Simulation summary

With LDA, we obtain for InAlTe2 (I4/mcm) (remark: doubtful: it includes the strain energy of another functional's geometry) a formation energy per atom of -0.3 eV atom⁻¹.
With rVV10, we obtain for C10H5ClF2P2OS (P-1) a D_calc of 1.755 g cm⁻³, an average nearest-neighbor distance ⟨d_NN⟩ of 1.326 Å, an a-axis lattice constant of 7.225 Å, a lattice constant b of 8.191 Å and a lattice parameter c of 11.05 Å.
Calculations on Sc6TeSSe (Cm) with WC (remark: doubtful: the average over energy may be far from the value at the Fermi level itself, and can even change the other way) yield a mean density of states in a window of roughly ±0.2 eV centred on E_F of 0.838 states/eV per atom.
Calculations on SnCdPb2Te4 (P4/mmm) (ordering with P4mm symmetry, 57% of pairs unlike) with GGA-PBEsol (remark: doubtful) yield a mean density of states in a window of roughly ±0.4 eV centred on E_F of 0.180 states/eV per atom.
With LDA, we obtain for C28H16N2 (C2/c) ([010]–[001] shear strain: +1.2%) (remark: doubtful) an electron effective mass of 4.22 m_e.
Calculations on C2H4N2O2 (P21/c) with r2SCAN+D3(BJ) yield an electron effective mass of 1.26 m_e.
With OFR2, we obtain for PtFe7 (Pmmm) a magnetic moment of 2.4 μB/atom.
With r²SCAN, we obtain for rocksalt YSe (Fm-3m) a C44 of 16.50 GPa, a polycrystalline Poisson's ratio ν (Hill average) of 0.318, a polycrystalline longitudinal elastic wave velocity v_l of 4.752 km/s, a transverse wave speed c_T in a polycrystalline solid of 2.456 km/s and a Debye temperature Θ_D from the average sound velocity of 284.3 K.